Simulation summary

formula	space group	functional	remark	surface energy [J/m²]
NaAgGa2O4(011)	Pc	r2SCAN	may be polar	1.1
KAl(CN2)2(210)	P-4n2	r2SCAN	-	0.6